Calculations on Ti2TaGeB4 (space group P3m1) with r2SCAN yield a ΔH_f of -0.9 eV atom⁻¹.
With PBE, we obtain for Y₂CdO₄ (space group Fd3̄m) a theoretical density of 5.33 g cm⁻³ and a cohesion energy of 5.87 eV atom⁻¹.
With r2SCAN+rVV10, we obtain for CsAuTiSe₃ (space group Cmcm) (remark: the magnetic order is undecided) a maximum magnetic moment on an individual atom of 0.14 μB, a volume magnetization μ_0M of 0.01 T, an unsigned degree of spin polarisation at E_F of 49 % and an energy change from FM to the most stable non-FM ordering of 2.2 meV per magnetic atom.
With r2SCAN, we obtain for SrCaFe₂O₆ (space group Pmn2₁) a magnetic moment per atom of 0.0 Bohr magnetons per atom.